Li<sub>4</sub>PaU<sub>3</sub>S<sub>8</sub> (lithium protactinium uranium sulfide) [R-3m, no. 166]
functional: r2SCAN meta-GGA
computed band gap E<sub>g</sub>: 0.00 eV

NH<sub>6</sub>AsO<sub>4</sub> [I-42d, no. 122]
functional: HSE06 hybrid DFT
computed band gap E<sub>g</sub>: 6.18 eV

CsFeOsO<sub>6</sub> (cesium iron osmium oxide) [P312, no. 149]
functional: HSE06 hybrid DFT
computed band gap E<sub>g</sub>: 1.69 eV

Rb3K3MgBr8 [R-3m]
functional: r2SCAN+rVV10
computed band gap E<sub>g</sub>: 4.65 eV

GaPSe<sub>4</sub> [P222, no. 16]
functional: r2SCAN+rVV10
computed band gap E<sub>g</sub>: 1.84 eV

CoGa2IO8 [Cmmm]
functional: r2SCAN meta-GGA
computed band gap E<sub>g</sub>: 0.73 eV

RbMn(SO<sub>4</sub>)<sub>2</sub> [C2/m, no. 12]
functional: HSE06 hybrid DFT
computed band gap E<sub>g</sub>: 3.06 eV

CaY<sub>2</sub>Se<sub>4</sub> (calcium yttrium selenide) [P2/m, no. 10]
functional: HSE06 hybrid DFT
computed band gap E<sub>g</sub>: 1.93 eV

AgGaO2 [Pna21]
functional: HSE06 hybrid DFT
computed band gap E<sub>g</sub>: 1.86 eV
lab value: band gap 2.1 eV (β)

CrOSe [C2/m]
functional: HSE06 hybrid DFT
computed band gap E<sub>g</sub>: 1.83 eV

Tm<sub>4</sub>Mn<sub>4</sub>Sn<sub>7</sub> intermetallic [I4/mmm, no. 139]
functional: r2SCAN meta-GGA
remark: 4f levels left out
computed band gap E<sub>g</sub>: 0.00 eV

Np<sub>2</sub>PuO<sub>6</sub> (neptunium plutonium oxide) [Immm, no. 71]
functional: r2SCAN+U
computed band gap E<sub>g</sub>: 1.35 eV

CsRb2AgF4 [Cmcm]
functional: HSE06 hybrid DFT
computed band gap E<sub>g</sub>: 4.68 eV

Sr<sub>5</sub>Sn<sub>2</sub>As<sub>6</sub> (strontium tin arsenide) [Pbam, no. 55]
functional: HSE06 hybrid DFT
computed band gap E<sub>g</sub>: 0.68 eV

K3TmF6 [P21/c]
functional: HSE06 hybrid DFT
remark: 4f levels left out
computed band gap E<sub>g</sub>: 8.76 eV

AgCd(SO<sub>4</sub>)<sub>2</sub> [C2/m, no. 12]
functional: HSE06 hybrid DFT
computed band gap E<sub>g</sub>: 1.50 eV